Computed values

* BaSrFe2O6 (space group P4/mmm): r2SCAN+U net magnetic moment μ 0.80 μ_B/atom
* Pa3Sc (space group Pm-3m), (211) surface: PBE surface energy γ 1.57 J m⁻²